Computed values

Sr₂PdF₆ (Cmce) by r2SCAN => electronic permittivity 2.44, ionic permittivity 3.76, refractive index 1.56, birefringence 0.035, reflectance below the gap 0.048, electronic polarisability 10.8 Å³ per formula unit
CsHoS2 (R-3m) by HSE06 => electronic permittivity 4.53, refractive index 2.13, birefringence 0.108, reflectance below the gap 0.130, electronic polarisability 14.6 Å³ per formula unit
MnGa₂TeSe₃ (P1) by r2SCAN+rVV10 and PBEsol+U => electronic permittivity 7.93, ionic permittivity 2.79, refractive index 2.82, birefringence 0.085, reflectance below the gap 0.226, electronic polarisability 30.6 Å³ per formula unit
Sr₃Fe₃NbSi₂O₁₄ (P321) by r2SCAN+U and HSE06 => electronic permittivity 3.57, refractive index 1.89, birefringence 0.098, reflectance below the gap 0.095, electronic polarisability 34.0 Å³ per formula unit, highest polar longitudinal frequency 1016 cm-1
SbP₅ (Cm) by HSE06 => electronic permittivity 11.0, refractive index 3.31, birefringence 0.516, reflectance below the gap 0.288, electronic polarisability 25.6 Å³ per formula unit
Sr₆YMn(BO₃)₆ (P-1) by r2SCAN+U and HSE06 => electronic permittivity 3.08, ionic permittivity 7.42, refractive index 1.75, birefringence 0.063, reflectance below the gap 0.075, electronic polarisability 38.5 Å³ per formula unit
Gd₅Lu₃O₁₂ (I2₁2₁2₁) by HSE06 => electronic permittivity 3.71, refractive index 1.93, birefringence 0.001, reflectance below the gap 0.100, electronic polarisability 34.1 Å³ per formula unit
CuAuGa2S4 (I-4) by r2SCAN => electronic permittivity 8.10, ionic permittivity 5.32, refractive index 2.85, birefringence 0.039, reflectance below the gap 0.230, electronic polarisability 26.6 Å³ per formula unit
MnV₃(PO₄)₄ (Pm) by HSE06 => electronic permittivity 4.02, refractive index 2.00, birefringence 0.175, reflectance below the gap 0.112, electronic polarisability 33.2 Å³ per formula unit
Cd(C2H6OS)2(SCN)2 (P-1) by r2SCAN and r2SCAN+rVV10 => electronic permittivity 2.85, ionic permittivity 1.60, refractive index 1.69, birefringence 0.210, reflectance below the gap 0.066, electronic polarisability 29.4 Å³ per formula unit
WMoSe₃S (P-6m2) by r2SCAN and r2SCAN+rVV10 => electronic permittivity 12.1, ionic permittivity 0.20, refractive index 3.47, birefringence 1.363, reflectance below the gap 0.306, electronic polarisability 22.5 Å³ per formula unit
Sr2MgBi2 (Cmc21) by r2SCAN and r2SCAN+rVV10 => electronic permittivity 9.94, ionic permittivity 5.95, refractive index 3.15, birefringence 0.043, reflectance below the gap 0.269, electronic polarisability 31.5 Å³ per formula unit
Na₂ZnB₆O₁₁ (C2/c) by r2SCAN => electronic permittivity 2.49, ionic permittivity 4.18, refractive index 1.58, birefringence 0.088, reflectance below the gap 0.050, electronic polarisability 16.6 Å³ per formula unit
double perovskite Sr₂LuBiO₆ by r2SCAN => electronic permittivity 4.38, ionic permittivity 14.0, refractive index 2.09, birefringence 0.013, reflectance below the gap 0.125, electronic polarisability 18.3 Å³ per formula unit
AgSiBO₄ (I-4) by r2SCAN => electronic permittivity 3.02, ionic permittivity 3.54, refractive index 1.74, birefringence 0.016, reflectance below the gap 0.073, electronic polarisability 7.54 Å³ per formula unit
lithium borocarbide (P6₃/mmc) by HSE06 => electronic permittivity 9.33, refractive index 3.06, birefringence 0.530, reflectance below the gap 0.257, electronic polarisability 4.00 Å³ per formula unit
Na₃BN₂ (P2₁/c) by r2SCAN => electronic permittivity 3.06, ionic permittivity 4.18, refractive index 1.75, birefringence 0.118, reflectance below the gap 0.074, electronic polarisability 7.94 Å³ per formula unit
GaRuSbO₆ (P4₂nm) by r2SCAN and HSE06 => electronic permittivity 5.23, ionic permittivity 9.42, refractive index 2.29, birefringence 0.200, reflectance below the gap 0.153, electronic polarisability 13.5 Å³ per formula unit
T′-phase lanthanum cuprate by HSE06 => electronic permittivity 4.75, refractive index 2.18, birefringence 0.252, reflectance below the gap 0.138, electronic polarisability 13.3 Å³ per formula unit [experiment: La2CuO4 (Cmce): electronic permittivity = 5]
silver chromium diselenide (R3m) by r2SCAN and HSE06 => electronic permittivity 11.4, ionic permittivity 9.93, refractive index 3.38, birefringence 0.273, reflectance below the gap 0.295, electronic polarisability 14.8 Å³ per formula unit
Sr2SnSe3F2 (Pnma) by HSE06 => electronic permittivity 4.71, refractive index 2.17, birefringence 0.147, reflectance below the gap 0.136, electronic polarisability 24.3 Å³ per formula unit
AgV(SO₄)₂ (R-3) by r2SCAN+U and HSE06 => electronic permittivity 3.14, ionic permittivity 10.9, refractive index 1.77, birefringence 0.027, reflectance below the gap 0.078, electronic polarisability 14.1 Å³ per formula unit
Y₂MgS₄ (Cmc2₁) by r2SCAN => electronic permittivity 5.94, ionic permittivity 10.7, refractive index 2.44, birefringence 0.076, reflectance below the gap 0.175, electronic polarisability 22.5 Å³ per formula unit
Ba₃CaGe₂O₈ (P-3m1) by r2SCAN (remark: has imaginary modes) => electronic permittivity 3.42, refractive index 1.85, birefringence 0.074, reflectance below the gap 0.089, electronic polarisability 24.0 Å³ per formula unit, highest polar longitudinal frequency 876 cm-1